| Crystal | Space group | Functional | Remark | Mean electron mass [m_e] |
|---|---|---|---|---|
| CaAl2Se4 | I-42m | DFT-r2SCAN | - | 0.25 |
| orthorhombic ordered Mg$_{0.75}$Hg$_{0.25}$O | Pmmm, no. 47 | TASK | - | 0.32 |
| orthorhombic Cd$_2$MgSeTe$_2$ | Imm2, no. 44 | revTPSS | - | 0.11 |
| tetragonal Li$_2$BaSiS$_4$ | I$\bar{4}$2m, no. 121 | TASK | - | 0.46 |
| Zn7S4Se3 | R3m | DFT-r2SCAN | - | 0.17 |
| monoclinic Li$_2$SiS$_3$ | Cc, no. 9 | DFT-r2SCAN | - | 0.48 |
| K2SeCl4 | I4/mmm | DFT-r2SCAN | doubtful | 0.82 |
| Zn2Cd2SeS2Te | Cm | DFT-PBEsol | - | 0.10 |